Calculated properties

We ran PET-OMAD-S+D3(BJ) (machine-learned potential) on GeSi2C3 in P3m1 and found that its E_f is -0.08 eV/atom. When rhombohedral SnGeSe2 in R-3m is calculated with DFT (r2SCAN), the E_f is -0.26 eV/atom. We ran DFT-PBEsol on trigonal HgZn3S3Se in P3m1 and found that its E_f is -0.59 eV/atom. When tetragonal LaMn4In8 in I4/mmm is calculated with DFT (r2SCAN) (remark: doubtful: it includes the strain energy of another functional's geometry), the E_f is -0.15 eV/atom.